compound; space group; system; theory; calculated energy band gap [eV]
PtPdV6Si4; Pm, monoclinic; -; GGA-PBEsol; 0.00
GdSc2ZnN; P4/mmm, tetragonal; under an applied pressure of 5 GPa; GGA-PBEsol; 0.00